According to hybrid DFT (HSE06), the copper strontium tin selenide Cu2SrSnSe4 [I-42m] (at 2 GPa) has a volume of 24 Å³ per atom.

At the MVS level, C10H10Br2O2 [Cc] (at 2 GPa) shows a hole mass (harmonic mean over directions) of 2.169 m_e.

According to DFT (PBEsol), ScSb2 [P4/nmm] has a density of 6.642 g/cm³, a mean distance to the nearest neighbour of 2.980 Å, a lattice constant a of 4.079 Å, a lattice constant c of 8.668 Å and a mean distance from the Sc site to its 9 nearest neighbours of 3.065 Å.

According to hybrid DFT (HSE06), the iron thallium germanide Fe6TlGe [P4/mmm] (remark: doubtful: it relaxed to a cell whose proportions differ from the given one's by over 8%) has a net moment of 2.2 μB per atom.

According to GW (G0W0@r2SCAN), Ag4In4Se5S3 [P1] (-2% biaxial strain in the (001) plane) has a theoretical smallest direct gap of 0.986 eV.

According to PET-OMat-S (machine-learned potential), NpAsS [P4/nmm] has a volume of 20 Å³ per atom.

According to DFT (r2SCAN), PbGeP2 [I-42d] has a volume of 24 Å³ per atom.

At the MACE-MPA-0 (machine-learned potential) level, intermetallic InMn2Rh3 [P4/mmm] (-1.6% uniaxial strain along [001]) shows a volume of 15 Å³ per atom.